Calculated properties

Calculations on Mo Σ5(310) GB + V_Mo (tight site) with r2SCAN (our DFT code, on a learned potential's structure, coarse mesh) yield a grain boundary segregation energy per defect of -3.09 eV and a γ$_{GB}$ of 1.86 J m-2.

Calculations on P for Si in plane 1 (site 3, with 6 Ti and 2 Si as neighbours) at a contact of amorphous Ti0.50Si0.50 on Si, sample 11 with HSE06 (VASP, unrelaxed, k points: 2) yield an impurity segregation energy from the bulk of -0.96 eV and an electron injection barrier shift of -0.06 eV.

With r2SCAN (our DFT code, on VASP's structure), we obtain for substitutional Ga on Ge site 3, coordinated by 1 Ti, 2 Ge and 1 Si, in atomic layer 1 of the Si$_{0.5}$Ge$_{0.5}$/amorphous Ti$_{0.33}$(Si,Ge)0.67 interface (sample 2) an impurity segregation energy from the bulk of -0.13 eV and an electron injection barrier shift of 0.142 eV.

Calculations on oxygen on Pd(111) at +1.5% strain with RPA (VASP, free layers: 2, k points: 12, layers: 4) yield an E$_{ads}$(O) at 1/4 ML of -1.39 eV and a differential E$_{ad}$ of O (θ from 1/4 to 1/2 ML) of -0.72 eV.

With HSE06 (our DFT code, on a learned potential's structure, mesh ang: 24), we obtain for a Σ3(112) grain boundary in W with P for its roomy atom a grain boundary segregation energy per defect of -1.17 eV.

With r²SCAN, we obtain for the C-doped Co Σ3(111) grain boundary (tight substitutional site, 4-fold cell) a grain boundary segregation energy per defect of 1.02 eV, a γ$_{GB}$ of 0.92 J m-2 and a volume expansion per unit boundary area of 0.526 Å.

With HSE06 (CP2K, on relaxed structures), we obtain for the a-SiO$_2$ model B O hop at site 32 (path O-Si⁴⁺-O, Si-O-Si 129°/137°) a final-state energy relative to the initial state of the hop of 0.100 eV.

Calculations on chemisorbed O on 1 ML Os/Ir(111) with the mean of r2SCAN and BEEF-vdW yield an E$_{ads}$(O) at 1/4 ML of -2.52 eV, a work function change at 1/4 ML of -0.01 eV and a swap energy of the two topmost layers of the oxygen-covered surface of 0.047 eV per atom.

Calculations on the As-on-Ge substitution with 5 Ti and 2 Ge neighbours in the film of the a-Ti$_{0.50}$Ge$_{0.50}$-on-Ge contact (site 3, sample 1) with r²SCAN yield a change in volume relative to the undoped structure of -0.310 Å3, a residual energy (dopant removed) of 1e-05 eV and a magnitude of the residual volume change ΔV$_{res}$ after dopant removal of 0.11 Å3.

Calculations on chemisorbed O on 1 ML Rh/Os(0001) with the mean of r2SCAN and BEEF-vdW yield an E$_{ads}$(O) at 1/4 ML of -1.86 eV, a differential E$_{ad}$ of O (θ from 1/4 to 1/2 ML) of -1.35 eV, a ΔE$_{ads}$(O, 1/2 → 1 ML) of -0.78 eV, a work function change at 1/4 ML of 0.89 eV, a perpendicular O vibrational frequency at 1/4 ML of 500 1/cm and a swap energy of the two topmost layers of the oxygen-covered surface of 0.10 eV per atom.

With the mean of r2SCAN and BEEF-vdW, we obtain for oxygen on Ni(111) at +3% strain an E$_{ads}$(O) at 1/4 ML of -2.52 eV, a differential E$_{ad}$ of O (θ from 1/4 to 1/2 ML) of -1.68 eV, a ΔE$_{ads}$(O, 1/2 → 1 ML) of -0.24 eV, a work function change at 1/4 ML of 0.87 eV, a perpendicular O vibrational frequency at 1/4 ML of 468 1/cm and a swap energy of the two topmost layers of the oxygen-covered surface of 0.00 eV per atom.

Calculations on As for Si in plane 2 (site 2, with 1 Zr and 4 Si as neighbours) at a contact of amorphous Zr0.50Si0.50 on Si, sample 2 with HSE06 with spin–orbit coupling yield an impurity segregation energy from the bulk of -0.8 eV and an electron injection barrier shift of -0.164 eV.

Calculations on a Σ5 twist (100) grain boundary in Co with F in hole 3 and N for its roomy atom and B for its tight atom with r2SCAN+rVV10 (our DFT code, mesh ang: 32) yield a grain boundary segregation energy per defect of -1.31 eV.

With HSE06 with spin–orbit coupling, we obtain for sample 6 of Si$_{0.5}$Ge$_{0.5}$ contacted by amorphous Ti$_{0.50}$(Si,Ge)0.50 with the Si atom at site 1 of plane 3 (adjacent to 2 Ge and 2 Si) replaced by P an impurity segregation energy from the bulk of -1.02 eV and an electron injection barrier shift of -0.470 eV.

Calculations on the reaction between H$_3$Si-OCH$_3$ and HF with CCSD(T) (PySCF, basis: def2-TZVPD) yield an activation energy barrier of 0.724 eV.

Calculations on a Σ5(310) grain boundary in Cu with C in hole 3 with LDA (SIESTA, on a learned potential's structure, single-ζ) yield a specific resistance of 0.625 fΩ m².

Calculations on the Si diffusion step along Si(0)-Si(II)-O at the Si(001)-SiO$_2$ boundary strained by +3.2% (structure A, entry 3, 2.40 Å Si-Si bond, 126° Si-O-Si angle) with r2SCAN (CP2K, relaxed) yield a final-state energy relative to the initial state of the hop of 0.06 eV.

With the mean of r2SCAN and BEEF-vdW, we obtain for atomic oxygen on the Ru monolayer supported on Os/Pd(111) at a strain of +4% an E$_{ads}$(O) at 1/4 ML of -3.10 eV, a differential E$_{ad}$ of O (θ from 1/4 to 1/2 ML) of -2.41 eV, a ΔE$_{ads}$(O, 1/2 → 1 ML) of -2.05 eV, a work function change at 1/4 ML of 0.44 eV, a perpendicular O vibrational frequency at 1/4 ML of 428 1/cm and a swap energy of the two topmost layers of the oxygen-covered surface of 0.12 eV per atom.

With kinetic Monte Carlo on BEEF-vdW (VASP), we obtain for O$_{ads}$ on Ru(0001) covered with one monolayer of Rh and then dosed with 10 L of O$_2$ at 450 K an oxygen coverage of 0.33 ML.

Calculations on O* on +1.2%-strained Pd/Pd/Ru(0001) with the mean of r2SCAN and BEEF-vdW yield an E$_{ads}$(O) at 1/4 ML of -0.97 eV, a differential E$_{ad}$ of O (θ from 1/4 to 1/2 ML) of -0.37 eV, a ΔE$_{ads}$(O, 1/2 → 1 ML) of 0.9 eV, a work function change at 1/4 ML of 0.59 eV, a perpendicular O vibrational frequency at 1/4 ML of 445 1/cm and a swap energy of the two topmost layers of the oxygen-covered surface of 0.00 eV per atom.

With HSE06 (CP2K, on a learned potential's structure), we obtain for B migration in the +1 charge state along Si³⁺–O–Si⁴⁺ at the Si(001)/SiO$_2$ interface (model B, across site 25, Si–O–Si angle 153°) a migration barrier of 2.49 eV.

Calculations on the formation of H$_3$Si–P(NH$_2$)–SiH$_3$ from P(NH$_2$) and H$_3$Si–SiH$_3$ by insertion with CCSD(T) (PySCF, basis: cc-pV(T+d)Z) yield a singlet–triplet gap of the inserting species of -5.49 kJ/mol.

With HSE06 (VASP, on relaxed structures, arrangements: 3), we obtain for Al hopping along Si⁴⁺-O-Si⁴⁺ in amorphous SiO2, model B (across 27: Si-O-Si 137°) a final-state energy relative to the initial state of the hop of -0.01 eV.

Calculations on the Se-doped a-Ti$_{0.62}$(Si,Ge)0.38/Si$_{0.5}$Ge$_{0.5}$ interface (sample 2, dopant on Si site 3 in layer 2, coordination 1 Ti + 2 Ge + 2 Si) with HSE06 with spin–orbit coupling yield an impurity segregation energy from the bulk of -1.91 eV and an electron injection barrier shift of -0.199 eV.